LiFe2Br6 (Pnnm)
functional: r2SCAN+U+rVV10
calculated least direct gap: 1.27 eV

TlAgS (Cmcm)
functional: HSE06
calculated least direct gap: 1.59 eV

NbI2Cl2 (Immm)
functional: HSE06
calculated least direct gap: 1.88 eV

K2Ag2F9 (C2/m)
functional: r2SCAN
calculated least direct gap: 1.04 eV

NaFeO3 (R-3)
functional: PBE
calculated least direct gap: 0.94 eV

Fe2Mo3O12 (ferric molybdate) (Pm)
functional: PBE+U
calculated least direct gap: 2.19 eV

LiNdO2 (P-4m2)
functional: HSE06
remark: 4f levels left out
calculated least direct gap: 5.41 eV

KDy(CO3)2 (C2/c)
functional: PBE0
remark: 4f levels left out
calculated least direct gap: 6.97 eV

AuTeI3 (C2/m)
functional: HSE06
calculated least direct gap: 1.71 eV

Li2ZnO2 (I-42d)
functional: r2SCANh
calculated least direct gap: 3.75 eV
density: 3.63 g/cm³

α-germanium telluride
functional: LDA
calculated least direct gap: 0.49 eV

NaAlSe2 (I4/mcm)
functional: HSEsol
calculated least direct gap: 3.58 eV
density: 3.87 g/cm³
energy above competing phases: 8 meV/atom

CaPbF6 (R-3)
functional: HSE06
calculated least direct gap: 5.86 eV

Rb2Mn3Se4 (Cm)
functional: r2SCAN
calculated least direct gap: 1.89 eV

CaF2 (calcium fluoride) (Fm-3m)
functional: r2SCAN
calculated least direct gap: 8.29 eV
lab value: smallest direct gap 11.7 eV (fluorite, single crystal, Γ15-Γ1 interband transition, above exciton peak, reflection spectra)

Cr3TeI3Br4 (P3m1)
functional: HSE06
calculated least direct gap: 1.94 eV

CsKPt3Se4 (C2/c)
functional: HSE06
calculated least direct gap: 2.25 eV

MgZnBe2Se4 (I-4)
functional: r2SCANh
calculated least direct gap: 3.75 eV
density: 4.28 g/cm³
energy above competing phases: 33 meV/atom

Mg(OH)2·H2O (C2)
functional: HSE06
calculated least direct gap: 5.28 eV

In2AlRhS6 (R3)
functional: r2SCANh
calculated least direct gap: 2.20 eV
density: 4.76 g/cm³
energy above competing phases: 46 meV/atom

BaSc2F8 (C2/m)
functional: r2SCAN
calculated least direct gap: 6.20 eV

DyCuS2 (Pnma)
functional: r2SCANh
remark: 4f levels left out
calculated least direct gap: 2.61 eV

Cs3TaS4 (Cmc21)
functional: PBE
calculated least direct gap: 2.87 eV

AgCSO3F3 (silver triflate) (R3)
functional: HSE06
calculated least direct gap: 5.95 eV

CrTiCl2F4 (C2/c)
functional: r2SCAN+U
calculated least direct gap: 1.32 eV

V2SiO4 (Pmma)
functional: r2SCAN+U
calculated least direct gap: 0.29 eV

Ba2PdO3 (Immm)
functional: HSE06
calculated least direct gap: 2.18 eV
density: 6.84 g/cm³

NaLaTiO4 (Ama2)
functional: HSE06
calculated least direct gap: 5.97 eV

Li2S2 (I4/mcm)
functional: r2SCANh
calculated least direct gap: 3.28 eV
density: 1.57 g/cm³
energy above competing phases: 142 meV/atom

Bi2Te2Se (R-3m)
functional: HSE06+D3
calculated least direct gap: 0.38 eV
calculated band gap with spin-orbit coupling: 0.35 eV
density: 8.18 g/cm³
energy above competing phases: -12 meV/atom
lab value: band gap 0.3 eV (n-type), band gap 0.3 eV, density 8.08 g/cm³ (kawazulite, calculated from X-ray cell)

Zn2(NH2)Cl3 (C2)
functional: HSE06
calculated least direct gap: 5.25 eV

Cs2NiSbAs (Amm2)
functional: HSE06
calculated least direct gap: 1.59 eV